Formula, Symmetry, Method, Result
PtCa₂O₄, Pbca, HSE, calculated band gap 2.4 eV
La₂OS₂, Pnma, HSE, calculated least direct gap 3.08 eV; calculated band gap with spin-orbit coupling 3.07 eV
CrCa₄N₄, Pnma, r2SCAN shifted to the HSE06 gap, refractive index at 589 nm (along a) 2.52; refractive index at 589 nm (along b) 2.64; refractive index at 589 nm (along c) 2.54
RuZr₃Sc₃Te₂, P6̄2m, r²SCAN, field gradient Vzz (Te) -7.29 ×10²¹ V/m²; field gradient's asymmetry (Te) 0.00
V₄GaTe₄Se₄, F4̄3m, r²SCAN, "electrons per atom (filled shells, Ga 4s) 1.1; band centre from the valence band top (filled shells, Ga 4s) -7.76 eV; electrons per atom (filled shells, Ga 4p) 2.0; electrons per atom (filled shells, V 3d) 3.8; band centre from the valence band top (filled shells, V 3d) -2.15 eV; electrons per atom (filled shells, Te 5s) 1.7"
In3SnTe4, I4/mmm, r2SCAN+rVV10, mean interband ε2 from 800 to 2500 nm 20
Y₂CaF₈, Cm, r²SCAN, electron effective mass 1.10 m_e
Cd2PaVO6, R3, r²SCAN, energy above hull 96 meV/atom; cohesive energy 5.49 eV/atom; density 7.71 g/cm³; formation energy with spin-orbit coupling -2.478 eV/atom
Os₃MnZr₂, R3̄m, r²SCAN, formation energy -0.4 eV/atom
V₃FeZn₂O₁₁, P1̄, r2SCAN+U, electron density of states mass 15 m_e; effective density of conduction states at 300 K 1.5e+21 per cm³; distance to the next conduction band of its spin 0.02 eV; hole mass 13 m_e; hole density of states mass 10 m_e; effective density of valence states at 300 K 8.1e+20 per cm³
Mn₃K₂Cl₈, C2/m, r2SCAN+U+rVV10 shifted to the HSE06 gap, onset of direct absorption at 1 per μm 5.57 eV; calculated onset above band gap 0.46 eV; onset of direct absorption at 10 per μm 6.48 eV; direct absorption at 589 nm 0.00 per μm; efficiency of an ideal solar cell 0.5 μm thick by direct absorption 0.0 %
C24H30Cl2N2O6, P-1, r2SCAN+rVV10, electron mass (at 4° from a) 1.8 m_e; electron mass (at 5° from [1−1−1]) 10 m_e; electron mass (at 25° from the normal to the ac plane) 28 m_e
PaPb₂Rb₃O₆, P3̄m1, r²SCAN, electron density of states mass 3.4 m_e; effective density of conduction states at 300 K 1.6e+20 per cm³; distance to the next conduction band 0.39 eV; hole mass 1.9 m_e; hole density of states mass 6.3 m_e; effective density of valence states at 300 K 4e+20 per cm³
Pb4PuTe5, I4/mmm, r2SCAN+rVV10, nearest neighbours (Pb–Te) 3.22 Å; nearest neighbours (Pu–Te) 3.22 Å
HfCu₂TeSeS, C2/m, r²SCAN, mean Bader charge (Cu) 0.29 e; mean Bader charge (Hf) 1.97 e; mean Bader charge (Te) -0.75 e; mean Bader charge (Se) -0.75 e; mean Bader charge (S) -1.06 e
Sn₂Au₈Ge, C2/m, r²SCAN, colour CIELAB (L*) 88; colour CIELAB (a*) 0.00; colour CIELAB (b*) 7; colour CIELAB (C*) 7
IrRhPdS₄, Imma, r²SCAN, interband ε2 (3 eV) 14; interband ε2 (5 eV) 6.2
ScCoGa4, Cmcm, r²SCAN, nearest neighbours (Co–Ga) 2.31 Å; nearest neighbours (Ga–Ga) 2.58 Å; nearest neighbours (Sc–Ga) 2.86 Å
SnTlLiBr₆, P3̄1c, r2SCAN+rVV10, field gradient Vzz (Sn) -0.28 ×10²¹ V/m²; field gradient's asymmetry (Sn) 0.00; field gradient Vzz (Br) 37.6 ×10²¹ V/m²; field gradient's asymmetry (Br) 0.26; quadrupole coupling size (Br) 281 MHz; highest NQR line (Br) 142 MHz
UYCl₆, R3̄, r2SCAN+U, electron density of states mass 5.7 m_e; effective density of conduction states at 300 K 3.4e+20 per cm³; distance to the next conduction band of its spin 0.06 eV; distance to the conduction bottom of the other spin 0.21 eV; hole density of states mass 33 m_e; effective density of valence states at 300 K 4.7e+21 per cm³
InAu₄Mg, Cmmm, r²SCAN, "electrons per atom (filled shells, Au 5d) 9.7; band centre from the Fermi level (filled shells, Au 5d) -4.68 eV; electrons per atom (filled shells, In 5s) 1.3; band centre from the Fermi level (filled shells, In 5s) -6.33 eV; electrons per atom (filled shells, In 5p) 2.6; band centre from the Fermi level (filled shells, In 5p) -4.05 eV"
CrPdS₂, P6₃/mmc, r²SCAN, bulk modulus 88 GPa
LaBa₂F₈, Immm, r²SCAN, Curie temperature 20 K; mean field temperature 75 K; Curie Weiss temperature 75 K; magnon bandwidth 148 meV
PaIn₂LiSe₄, P2/m, r2SCAN+rVV10 shifted to the HSE06 gap, refractive index at 589 nm (nearly perpendicular to the bc plane) 3.37; refractive index at 589 nm (along b) 3.59; refractive index at 589 nm (at 9° from c) 3.96
Sn₄AgPd₁₅, P4/mmm, r²SCAN, "electrons per atom (filled shells, Pd 4d) 9.4; band centre from the Fermi level (filled shells, Pd 4d) -2.61 eV; electrons per atom (filled shells, Ag 4d) 9.8; band centre from the Fermi level (filled shells, Ag 4d) -4.25 eV; electrons per atom (filled shells, Sn 5s) 1.4; band centre from the Fermi level (filled shells, Sn 5s) -7.66 eV"
LaZn4, Cmcm, r²SCAN, states at the Fermi level 0.52 per eV per atom
PbCaNa₂Cl₆, R3, HSE, calculated band gap 5.3 eV
TaIrO₄, I4₁md, r²SCAN, bulk over shear modulus 3.03; longitudinal sound speed 5.98 km/s; transverse sound speed 2.87 km/s; mean sound speed 3.22 km/s; Debye temperature 427 K; minimum lattice thermal conductivity 1.3 W/(m K)
CaAg₂Se₂O₆, C2/m, r²SCAN, nearest neighbours (Se–O) 1.67 Å; nearest neighbours (Ca–O) 2.37 Å; nearest neighbours (Ag–O) 2.48 Å
RhAg₂F₈, C2/m, r²SCAN, electron effective mass 1.80 m_e
Be₂PuNaH₈, P3̄, r²SCAN, states at the Fermi level 0.031 per eV per atom
Ba2Zn5Si3, P4mm, r²SCAN, states at the Fermi level 0.26 per eV per atom